Q: What does r²SCAN give for chalcopyrite GaCuTe<sub>2</sub> (uniaxial strain ∥ [100]: +3%) (remark: without LO-TO splitting)?
A: The highest optical phonon frequency at Γ is 203 cm^-1.

Task: estimate the TASK result for HgCdMgTe<sub>3</sub> [P-4m2].
Answer: conduction-band effective mass 0.15 m0